Simulation summary

rev-vdW-DF2 run on Sc5Bi3O4S8 (space group Imm2) finished: ΔE_mix vs. P4/nmm Bi2OS2 and P4/nmm Sc2OS2 = 68.13 meV atom⁻¹